DFT results

| compound | symmetry | case | method | result |
|---|---|---|---|---|
| Ta2Mo5(10-11) surface | No. 166 | 3.8 Å thick | DFT-HSE06 | density of states within about 0.2 eV of the Fermi energy 0.844 states/eV per atom |
| BaSrIn(110) surface | No. 216 | 11.5 Å thick | r²SCAN+SOC | density of states within about 0.2 eV of the Fermi energy 1.487 states/eV per atom |
| CoGaGe | - | (110)-oriented film, roughly 10 angstroms thick, using the ordered phase's crystallographic axes | DFT-r2SCAN | density of states within about 0.2 eV of the Fermi energy 0.629 states/eV per atom |
| LaPd2Sn2(010) surface | No. 12 | 10.2 Å thick | DFT-r2SCAN | density of states within about 0.2 eV of the Fermi energy 0.552 states/eV per atom |
| NbW(111) surface | No. 227 | 14.8 Å thick | PBEsol+SOC | density of states within about 0.2 eV of the Fermi energy 0.796 states/eV per atom |
| MoPd2Au2(10-10) surface | No. 164 | 9.7 Å thick | DFT (LDA) | density of states within about 0.2 eV of the Fermi energy 0.676 states/eV per atom |
| Mo2CSi | No. 187 | - | HISS | density of states within about 0.2 eV of the Fermi energy 0.264 states/eV per atom; mean magnitude of the group velocity on the Fermi surface 5.764 10⁵ m/s |
| YSi2 | - | (110) film, about 8 Å thick, with Sc for the outermost Y | HISS+SOC | density of states within about 0.2 eV of the Fermi energy 0.332 states/eV per atom |